Computed values

At the LAK level, orthorhombic CuHfSi (space group Pnma) (r2SCAN structure, axes b < a < c) shows a vF (Fermi-surface average) of 4.36 ×10⁵ m/s.

At the r2SCAN meta-GGA level, monoclinic Au2Ca5 (space group C2/c) (r2SCAN structure, axes b < c < a) shows a vF (Fermi-surface average) of 3.97 ×10⁵ m/s.